DFT results

AlF3 [Pm-3m, no. 221] / GGA-PBE / lattice constant a: 3.649 Å
Ga4AlPAs4 [Imm2, no. 44] / MACE-MPA-0 (machine-learned potential) / bulk modulus: 73 GPa
NbAs2(1 0 0) slab [C2/m, no. 12], film thickness 4.1 Å / DFT-LDA (remark: doubtful: it includes the strain energy of another functional's geometry) / surface energy: 1.39 J/m2
BiFeO3(11-20) slab [R3c, no. 161], film thickness 8.2 Å / GGA-PBEsol (remark: not the ground state) / surface energy: 0.85 J/m2
beta-PbO [Pbcm, no. 57], isolated sheet, 3-layer slab / PBE+D3(BJ) / electron affinity: 2.49 eV
Bi3SbS6, isolated sheet / r²SCAN (remark: doubtful) / electron affinity: 5.18 eV
Li4Zn2SiGeO8 [Pm, no. 6] / GGA-PBEsol / density: 3.861 g/cm³ / mean distance to the nearest neighbour: 1.798 Å / lattice constant a: 4.988 Å / lattice constant b: 6.140 Å / lattice constant c: 5.438 Å / β of the conventional cell: 90.07 °
MnP, (100) surface slab, thickness of about 8 Å, with substitution of the outermost P by Te / LDA (VWN) / net moment: 1.14 μB/atom
Al2TaVO8 [Cm], neutral O vacancy (site 7 of 8), 36-atom cell / r²SCAN / net spin moment of the cell: 2 μB / largest spin moment on one atom: 0.927 μB
Mg4AlSb [R-3m, no. 166], point defect Pb_Mg (10-fold site), 1/16 substitution / r²SCAN (remark: doubtful: it includes the strain energy of another functional's geometry) / substitution energy: 0.50 eV
SC16 GaAs [Pa-3], (001) surface, 10.6 Å film / PW91 / electron affinity: 4.21 eV; vs experimental value: GaAs (F-43m): electron affinity = 4.07 eV (300 K)
Zr4CN3 [Cmmm, no. 65] / r²SCAN / volume: 12.3 Å³/atom
ZrSi5C6 [R3, no. 146] / GGA-PBE / lattice constant a: 5.573 Å / lattice constant c: 15.16 Å
NaCdSb [Pnma], (010) surface, 11.8 Å film / DFT-LDA / ionization energy: 4.13 eV
Li4GeSiS6(0 1 0) slab [Cm, no. 8], film thickness 11.8 Å / HSEsol / electron affinity: 3.28 eV
δ-Al3Ni2(0001) slab, film thickness 19.6 Å / EAM (force field) / surface energy: 1.36 J/m2
KInS2(11-20) slab [R-3m, no. 166], film thickness 3.9 Å / GGA-PBEsol / ionization energy: 5.22 eV
Si3C(11-20) slab [R3m, no. 160], film thickness 6.8 Å / GGA-PBE / density of states within about 0.2 eV of the Fermi level: 0.263 states/eV per atom
Si(0 0 1) slab [C2/m, no. 12], H-terminated 4.7 Å slab / GGA-PBE / electron affinity: 3.42 eV
Ag2InGaO4 [P2/m, no. 10] / PBE0@PBE / theoretical widest gap near the Fermi level: 2.295 eV / theoretical gap between filled and empty levels: 2.295 eV
NiPt(10-10) slab [R-3m, no. 166], film thickness 3.9 Å / GGA-PBE / density of states within about 0.2 eV of the Fermi level: 1.786 states/eV per atom / spin polarisation near the Fermi level: -60.19 % / largest spin moment on one atom: 1.001 μB
InGaAsSb [Pmm2], Si substituting for Ga, 1 in 8 / r²SCAN / substitution energy: 1.33 eV
Hf2SnSiO8 [Pm] / GGA-PBEsol / hole mass (harmonic mean over directions): 1.961 m_e / highest zone-centre vibration of the computed cell: 858.6 cm⁻¹
ordered Ta0.5Nb0.5P(0 1 0) slab [Pc, no. 7], film thickness 4.7 Å / WC / work function: 4.63 eV
NbMoS4, sheet, under -1% of biaxial strain in its plane / GGA-PBE (remark: doubtful) / density of states within about 0.4 eV of the Fermi level: 0.472 states/eV per atom
delafossite CuInO2, point defect Co_In, 1/7 substitution / BLYP (remark: doubtful: it includes the strain energy of another functional's geometry) / substitution energy: 1.99 eV
TiSSe [P63mc, no. 186], isolated sheet, 2-layer slab / r²SCAN / theoretical smallest direct gap: 1.024 eV
ZrAl2Ru3 [P-3m1, no. 164] / GGA-PBEsol / bulk modulus: 210 GPa
epsilon-Au3In(1 0 0) slab, film thickness 4.7 Å / r²SCAN / work function: 4.62 eV
ScAlO3(11-20) slab [R3c, no. 161], film thickness 7.6 Å / GGA-PBEsol / ionization energy: 6.59 eV
ordered In0.25Ga0.75Se [P3m1, no. 156], point defect Se_i (q = 0), 32-atom supercell / HSE06@PBE / theoretical widest gap near the Fermi level: 1.049 eV / theoretical gap between filled and empty levels: 1.049 eV
ordered SnS1.5Se0.5 [P3m1, no. 156], point defect Bi_S (site 2 of 6), 16.7% Bi-doped / PBE+D3(BJ) / lattice constant a: 3.727 Å / lattice constant c: 23.89 Å / mean distance from the doped site to its 3 nearest neighbours: 3.107 Å / change in volume per atom: 2.626 %